{"compound": "Lu2H2TeSe", "space_group": "P3m1", "method": "r2SCAN", "mean linear thermal expansion at 300 K in the full quasi-harmonic approximation by r2SCAN [10⁻⁶/K]": 12.7, "share of the other modes' expansion at 300 K that stiffening modes cancel, by r2SCAN [%]": 0.0}
{"compound": "PdZnCs2F6", "space_group": "Fm-3m", "method": "r2SCAN+rVV10, fully quasi-harmonic", "mean linear thermal expansion at 300 K in the full quasi-harmonic approximation by r2SCAN [10⁻⁶/K]": 18.1}